Computed values

According to PBEsol+SOC, AuCrS2 [P2/c] (remark: not the ground state) has a maximum spin magnetic moment on a single atom of 2.813 μB and a largest orbital moment magnitude on any atom of 0.025 μB.
According to revM06, Cd$_3$Mg$_3$TeS$_3$Se$_2$ [Cm] has a calculated lowest direct bandgap of 3.501 eV.